MACE-MPA-0 (machine-learned potential) gives ReMoS4 (P-3m1) (remark: doubtful: it includes the strain energy of another functional's geometry) a formation energy of -0.57 eV/atom.
PET-OMat-S (machine-learned potential) gives LiScSTe (Pmm2) a formation energy of -1.32 eV/atom.